compound, symmetry, system, theory, remark, "effective E_a of diffusion by the Re vacancy mechanism at 300 °C, basal plane, sum of formation and migration energies [eV]"
Re2Al, I4/mmm, 0.2 at.% excess Al, PBEsol + dilute-defect thermodynamics, "the same calculation in r2SCAN missed its lab check on diffusion in compounds; the path's top is no true saddle, so the barrier is a little low", 4.31